Computed values

crystal, symmetry, method, Debye temperature from elastic constants [K]
beryllium zinc sulfide (BeZnS2), "Pmn2_1, No. 31", PET-OMat-S+D3(BJ) (machine-learned potential), 479.5
GeSiC2, R3m, PBEsol, 880.6